Simulation summary

1. (100)-oriented MgPbSe$_2$ surface (No. 12), 16.2 Å film: r2SCAN+rVV10 (remark: doubtful: it includes the strain energy of another functional's geometry) surface energy σ 0.76 J m-2
2. Sc3BC3 (P4/mmm), (110) surface, 11.7 Å film: LDA (remark: doubtful: it includes the strain energy of another functional's geometry) surface energy σ 1.53 J m-2